Simulation summary

TmFe6Sn6 (P6/mmm)
functional: r2SCAN meta-GGA
remark: 4f levels left out
DOS(E<sub>F</sub>) (with SOC): 0.42 per eV per atom

tetragonal As2 Pd2 Sr1 (No. 139)
functional: r2SCAN meta-GGA
average atomic basin volume of strontium from Bader analysis: 18.7 Å^3
average atomic basin volume of palladium from Bader analysis: 20.9 Å^3
average atomic basin volume of arsenic from Bader analysis: 22.1 Å^3

Ta3Cr3C (Fd-3m)
functional: r2SCAN meta-GGA
Ta 5d electron count per atom (filled states): 3.9
Ta 5d-band center vs. E<sub>F</sub> (occupied states): -2.78 eV
Cr 3d electron count per atom (filled states): 5.1
Cr 3d-band center vs. E<sub>F</sub> (occupied states): -2.03 eV
C 2p electron count per atom (filled states): 3.3
C 2p-band center vs. E<sub>F</sub> (occupied states): -4.64 eV

2H-copper indium oxide
functional: HSE06 hybrid DFT
calculated VBM–CBM gap: 1.7 eV